Hf2MoSiC4 (P3m1), +1.5% strain applied along the [1-100] axis by DFT-r2SCAN => density of states within about 0.2 eV of the Fermi level 0.277 states/eV per atom, energy relative to the unstrained cell 1.859 meV/atom, uniaxial stress, positive in tension 2.902 GPa
Ti3PtB4 (Pmmm) by vdW-DF-cx => density of states within about 0.2 eV of the Fermi level 0.339 states/eV per atom
InNi2Sn (P4/mmm), in the PdNi2Sn lattice by r²SCAN+rVV10 => density of states within about 0.2 eV of the Fermi level 0.387 states/eV per atom, mean Fermi velocity 6.737 10⁵ m/s, largest spin moment on one atom 0.000 μB
Mg2ZrRh4Ge (P4/mmm) by OFR2 => density of states within about 0.2 eV of the Fermi level 0.262 states/eV per atom
CoMn (Pm-3m) by DFT-r2SCAN => density of states within about 0.2 eV of the Fermi level 0.752 states/eV per atom, mean Fermi velocity 3.619 10⁵ m/s, spin polarisation near the Fermi level 83.90 %, largest spin moment on one atom 3.075 μB
ScMoC2 (P63/mmc) by SG4 => density of states within about 0.2 eV of the Fermi level 0.619 states/eV per atom
hcp Ir (P63/mmc) by vdW-DF3-opt1 => density of states within about 0.2 eV of the Fermi level 1.191 states/eV per atom
Hf4VRu (P4/mmm) by DFT-PBEsol (remark: not the ground state) => density of states within about 0.2 eV of the Fermi level 1.290 states/eV per atom, spin polarisation near the Fermi level 4.89 %, shear modulus (Hill average) 45.74 GPa, Young's modulus (Hill average) 122.7 GPa, elastic constant C11 215.5 GPa, elastic constant C12 92.24 GPa
Ta3Nb2CN4 (P3m1) by DFT-r2SCAN => density of states within about 0.2 eV of the Fermi level 0.282 states/eV per atom
Fr2CsAgF6 (Fm-3m) by DFT-r2SCAN => density of states within about 0.2 eV of the Fermi level 0.931 states/eV per atom
Zr2VMo2 (R-3m), in the Ti2VMo2 lattice by r²SCAN+SOC => density of states within about 0.2 eV of the Fermi level 0.945 states/eV per atom
CrB-type NbB (Cmcm) by DFT-HSE06 => density of states within about 0.2 eV of the Fermi level 0.199 states/eV per atom, mean Fermi velocity 6.570 10⁵ m/s
ThSi2-type YSi2 (I41/amd) by optB88-vdW => density of states within about 0.2 eV of the Fermi level 0.368 states/eV per atom
BaRhGa (P4/nmm) by LDA+U => density of states within about 0.2 eV of the Fermi level 0.395 states/eV per atom
NbAgCu4 (F-43m) by r²SCAN+SOC => density of states within about 0.2 eV of the Fermi level 0.454 states/eV per atom
La2Zn2I (P-6m2) by v2-sregTM => density of states within about 0.2 eV of the Fermi level 0.978 states/eV per atom